## low-density a-InGaZnO₄ model with ρ = 4.75 g·cm⁻³, O atom (bonded to 1 In, 1 Ga and 1 Zn; 3.75 Å from the defect) at interstitial H (charge -1; as H on metal; nearest metals Ga at 1.7 Å, Zn at 1.7 Å, Zn at 3.4 Å, In at 3.6 Å and Zn at 3.6 Å)
HSE06 on r2SCAN geometries results
remark: such values missed their lab check; a learned potential made the glass; usually not the lowest form at this charge
¹⁷O C_Q: 5.37 MHz